First-principles data

[r2SCAN] R3m-structured InGaZnO₄ with 7.7×10²⁰ Ge atoms per cubic centimeter in place of 6.25% of its Zn atoms, layered Ga/Zn ordering, periodically repeated neutral impurities, r2SCAN lattice of the pure host crystal, spin-orbit coupling not included (remark: not checked against measurements): energy shift of the top of the valence band on doping, with the cores of the host atoms lined up = -0.067 eV, Bloch spectral weight of the VB edge = 82 %, atom-projected weight of Ge at the valence band edge E_V = 0.0 %, doping-induced conduction band edge shift (aligned at the host cores) = -0.105 eV, retained spectral weight at the conduction band minimum (CBM) = 98 %, Ge character of the CBM = 1.2 %
[r2SCAN] In-substituted Si₃Ge (P-4m2, 6.25% of Ge atoms replaced, dopant density 7.5×10²⁰ cm⁻³), ordered alloy, neutral dopants in a periodic supercell, undoped r2SCAN lattice parameters, without SOC (remark: not checked against measurements): energy shift of the top of the valence band on doping, with the cores of the host atoms lined up = 0.155 eV, Bloch spectral weight of the VB edge = 90 %, atom-projected weight of In at the valence band edge E_V = 5.8 %, doping-induced conduction band edge shift (aligned at the host cores) = 0.060 eV, retained spectral weight at the conduction band minimum (CBM) = 97 %, In character of the CBM = 3.2 %
[TASK on r2SCAN geometries] ZnO (P63mc) with B on 2.78% of the Zn sites (1.2×10²¹ cm⁻³), periodic array of neutral dopants, at the undoped r2SCAN lattice, no spin-orbit coupling (remark: not checked against measurements): energy shift of the top of the valence band on doping, with the cores of the host atoms lined up = -0.041 eV, Bloch spectral weight of the VB edge = 85 %, atom-projected weight of B at the valence band edge E_V = 0.0 %, doping-induced conduction band edge shift (aligned at the host cores) = -0.135 eV, retained spectral weight at the conduction band minimum (CBM) = 97 %, B character of the CBM = 0.8 %
[LAK on r2SCAN geometries] Sb-substituted Si₃Ge (P-4m2, 2.08% of Si atoms replaced, dopant density 7.5×10²⁰ cm⁻³), ordered alloy, periodic array of neutral dopants, site beside 2 Si and 2 Ge, at the undoped r2SCAN lattice, site symmetry mm2, no spin-orbit coupling (remark: not checked against measurements; another form is close in energy, and other methods may prefer it): energy shift of the top of the valence band on doping, with the cores of the host atoms lined up = -0.040 eV, Bloch spectral weight of the VB edge = 99 %, atom-projected weight of Sb at the valence band edge E_V = 2.8 %, doping-induced conduction band edge shift (aligned at the host cores) = -0.055 eV, retained spectral weight at the conduction band minimum (CBM) = 99 %, Sb character of the CBM = 3.9 %
[LAK on r2SCAN geometries] InGaZnO4 (R3m) with Sc on 6.25% of the In sites (7.7×10²⁰ cm⁻³), crystal with Ga and Zn in separate layers, periodic array of neutral dopants, at the undoped r2SCAN lattice, no spin-orbit coupling (remark: not checked against measurements): energy shift of the top of the valence band on doping, with the cores of the host atoms lined up = -0.001 eV, Bloch spectral weight of the VB edge = 100 %, atom-projected weight of Sc at the valence band edge E_V = 0.0 %, doping-induced conduction band edge shift (aligned at the host cores) = 0.068 eV, retained spectral weight at the conduction band minimum (CBM) = 99 %, Sc character of the CBM = 0.5 %